Simulation summary

1. sapphire (aluminum(III) oxide), Cr_Al, charge -1, spin 2, about C1 symmetry, nucleus: Al with 6 O at 1.81 to 1.99 Å, 3.2 Å from the atom with the most spin: DD-PBE0 on HSE06 geometries ²⁷Al CQ -3.47 MHz, net unpaired spin inside the atomic Voronoi polyhedron 0.003 electrons
2. wurtzite AlN (P63mc), Co on Al's site, charge +1, spin 5/2, about C3v symmetry, nucleus: Al with 4 N at 1.88 to 1.92 Å, 3.13 Å from the atom with the most spin, mean of 6 alike: HSE ²⁷Al CQ 3.89 MHz, EFG asymmetry parameter η 0.63, net unpaired spin inside the atomic Voronoi polyhedron 0.011 electrons, site-projected net spin of s character (PAW sphere) 0.001 electrons, PAW-sphere p spin population of the atom 0.004 electrons, atomic d spin population ρd (PAW sphere) 0.004 electrons